Simulation summary

## Sc₄Hf₂Ta₄SnC₈ in P2/m
r²SCAN results
mass per unit volume: 9.11 g/cc
E_compound − E_competing phases: 73 meV per atom
cohesive energy E_c: 7.38 eV/atom
Fermi-level density of states: 0.32 per eV per atom